DFT results

formula; system; method; remark; result
In-Zn-O in the amorphous phase (In:Zn at. ratio 1:1); "O atom (bonded to 1 In and 2 Zn; 3.32 Å from the defect) at an O vacancy (charge 0; the missing O was bonded to 1 In and 3 Zn; nearest metals In at 1.5 Å, Zn at 1.9 Å, Zn at 2.2 Å, Zn at 2.9 Å and Zn at 3.3 Å)"; DFT (r2SCAN); "not checked against measurements; a learned potential made the glass; with the core hole its sign may differ"; "O 1s XPS binding energy shift (initial-state approximation) referenced to the mean of all O sites in the defect-free film -0.47 eV; initial-state oxygen 1s core-electron binding energy minus that of the same atom without the defect -0.11 eV"
Ga-Zn-O in the amorphous phase (Ga:Zn at. ratio 5:1); "O atom (bonded to 3 Ga; 2.90 Å from the defect) at interstitial H (charge +1; as a hydroxyl; nearest metals Ga at 2.4 Å, Ga at 2.5 Å, Ga at 2.7 Å, Ga at 3.1 Å and Ga at 3.4 Å)"; DFT (r2SCAN); "not checked against measurements; a learned potential made the glass; includes a lasting rearrangement of the glass; without the cell's charged background, about 0.2 eV higher per unit of positive charge; with the core hole its sign may differ"; "O 1s XPS binding energy shift (initial-state approximation) referenced to the mean of all O sites in the defect-free film 0.64 eV; initial-state oxygen 1s core-electron binding energy minus that of the same atom without the defect -0.02 eV"
amorphous In-Ga-Zn oxide (In:Ga:Zn = 1:4:1); "O atom (bonded to 1 In and 2 Ga; 3.84 Å from the defect) at interstitial H (charge -1; as H on metal; nearest metals In at 1.8 Å, Ga at 2.2 Å, Ga at 2.5 Å, Ga at 2.7 Å and In at 2.8 Å)"; DFT (r2SCAN); "not checked against measurements; a learned potential made the glass; usually not the lowest form at this charge; includes a lasting rearrangement of the glass; without the cell's charged background, about 0.2 eV higher per unit of positive charge; with the core hole its sign may differ"; "O 1s XPS binding energy shift (initial-state approximation) referenced to the mean of all O sites in the defect-free film -0.21 eV; initial-state oxygen 1s core-electron binding energy minus that of the same atom without the defect 0.00 eV"
In-Zn-O in the amorphous phase (In:Zn at. ratio 1:3); "O atom (neighbours Zn at 1.91 Å (which has 4 O), Zn at 2.02 Å (5 O), In at 2.07 Å (3 O); 3.0 Å from the defect) at an O vacancy holding one H (charge -1; as H on metal; the missing O was bonded to 3 In and 1 Zn; nearest metals Zn at 1.8 Å, In at 1.9 Å, Zn at 2.0 Å, In at 2.8 Å and In at 3.7 Å)"; DFT (r2SCAN); "not checked against measurements; a learned potential made the glass; it may ionize in a larger cell; metals trap two of the electrons, and in HSE06 such forms are almost never as stable as charge +1; includes a lasting rearrangement of the glass; without the cell's charged background, about 0.2 eV higher per unit of positive charge; with the core hole its sign may differ"; "O 1s XPS binding energy shift (initial-state approximation) referenced to the mean of all O sites in the defect-free film -1.51 eV; initial-state oxygen 1s core-electron binding energy minus that of the same atom without the defect -1.56 eV"
Ga-Zn-O in the amorphous phase (Ga:Zn at. ratio 1:5); "O atom (bonded to 4 Zn; 3.19 Å from the defect) at interstitial H (charge +1; as a hydroxyl; nearest metals Zn at 2.3 Å, Zn at 2.3 Å, Zn at 2.5 Å, Zn at 2.6 Å and Zn at 2.6 Å)"; DFT (r2SCAN); "not checked against measurements; a learned potential made the glass; without the cell's charged background, about 0.2 eV higher per unit of positive charge; with the core hole its sign may differ"; "O 1s XPS binding energy shift (initial-state approximation) referenced to the mean of all O sites in the defect-free film 0.17 eV; initial-state oxygen 1s core-electron binding energy minus that of the same atom without the defect -0.07 eV"
In-Ga-O in the amorphous phase (In:Ga at. ratio 2:1); "O atom (neighbours Ga at 1.86 Å (which has 3 O), In at 2.06 Å (5 O), In at 2.11 Å (5 O); 2.39 Å from the defect) at an O vacancy (charge 0; the missing O was bonded to 2 In and 1 Ga; nearest metals Ga at 1.6 Å, In at 1.9 Å, In at 2.6 Å, Ga at 3.1 Å and In at 3.6 Å)"; DFT (r2SCAN); "not checked against measurements; a learned potential made the glass; with the core hole its sign may differ"; "O 1s XPS binding energy shift (initial-state approximation) referenced to the mean of all O sites in the defect-free film -0.16 eV; initial-state oxygen 1s core-electron binding energy minus that of the same atom without the defect 0.34 eV"
amorphous In-Zn oxide (In:Zn = 1:2); "O atom (neighbours Zn at 1.94 Å (which has 4 O), In at 2.14 Å (5 O), In at 2.19 Å (6 O), Zn at 2.50 Å (4 O); 2.73 Å from the defect) at interstitial H (charge -1; as H on metal; nearest metals Zn at 1.6 Å, Zn at 1.7 Å, Zn at 3.2 Å, Zn at 3.2 Å and Zn at 3.2 Å)"; DFT (r2SCAN); "not checked against measurements; a learned potential made the glass; usually not the lowest form at this charge; without the cell's charged background, about 0.2 eV higher per unit of positive charge; with the core hole its sign may differ"; "O 1s XPS binding energy shift (initial-state approximation) referenced to the mean of all O sites in the defect-free film -0.35 eV; initial-state oxygen 1s core-electron binding energy minus that of the same atom without the defect -0.65 eV"
amorphous In-Zn oxide (In:Zn = 1:5); "O atom (bonded to 1 In and 3 Zn; 3.73 Å from the defect) at interstitial H (charge -1; as H on metal; nearest metals Zn at 1.7 Å, Zn at 1.7 Å, Zn at 1.9 Å, Zn at 3.1 Å and Zn at 3.2 Å)"; DFT (r2SCAN); "not checked against measurements; a learned potential made the glass; usually not the lowest form at this charge; without the cell's charged background, about 0.2 eV higher per unit of positive charge; with the core hole its sign may differ"; "O 1s XPS binding energy shift (initial-state approximation) referenced to the mean of all O sites in the defect-free film 0.17 eV; initial-state oxygen 1s core-electron binding energy minus that of the same atom without the defect 0.12 eV"
amorphous In-Zn oxide (In:Zn = 5:1); "O atom (bonded to 2 In and 2 Zn; 3.42 Å from the defect) at an O vacancy (charge +2; the missing O was bonded to 3 In and 1 Zn; nearest metals Zn at 1.3 Å, In at 2.3 Å, In at 2.4 Å, In at 2.9 Å and Zn at 3.2 Å)"; DFT (r2SCAN); "not checked against measurements; a learned potential made the glass; includes a lasting rearrangement of the glass; without the cell's charged background, about 0.2 eV higher per unit of positive charge; with the core hole its sign may differ"; "O 1s XPS binding energy shift (initial-state approximation) referenced to the mean of all O sites in the defect-free film -0.20 eV; initial-state oxygen 1s core-electron binding energy minus that of the same atom without the defect 0.05 eV"
In-Ga-O in the amorphous phase (In:Ga at. ratio 1:1); O atom (neighbours Ga at 1.83 Å (which has 4 O), Ga at 1.86 Å (5 O), In at 2.16 Å (6 O)), no defects, quench #6; DFT (r2SCAN); "not checked against measurements; a learned potential made the glass"; O 1s XPS binding energy shift (initial-state approximation) referenced to the mean of all O sites in the defect-free film 0.21 eV
amorphous 1:2:1 indium-gallium-zinc oxide; "O atom (bonded to 1 Ga and 2 Zn; 3.42 Å from the defect) at interstitial H (charge -1; as a hydroxyl; nearest metals Zn at 2.5 Å, Zn at 2.5 Å, Ga at 2.6 Å, Ga at 2.6 Å and Ga at 2.9 Å)"; DFT (r2SCAN); "not checked against measurements; a learned potential made the glass; metals trap two of the electrons, and in HSE06 such forms are almost never as stable as charge +1; includes a lasting rearrangement of the glass; without the cell's charged background, about 0.2 eV higher per unit of positive charge; with the core hole its sign may differ"; "O 1s XPS binding energy shift (initial-state approximation) referenced to the mean of all O sites in the defect-free film 0.11 eV; initial-state oxygen 1s core-electron binding energy minus that of the same atom without the defect 0.03 eV"
In-Zn-O in the amorphous phase (In:Zn at. ratio 2:1); "O atom (bonded to 4 In; 2.94 Å from the defect) at an O vacancy (charge 0; the missing O was bonded to 3 In; nearest metals In at 1.6 Å, In at 2.0 Å, In at 2.4 Å, Zn at 3.1 Å and In at 3.5 Å)"; DFT (r2SCAN); "not checked against measurements; a learned potential made the glass; with the core hole its sign may differ"; "O 1s XPS binding energy shift (initial-state approximation) referenced to the mean of all O sites in the defect-free film 0.40 eV; initial-state oxygen 1s core-electron binding energy minus that of the same atom without the defect -0.08 eV"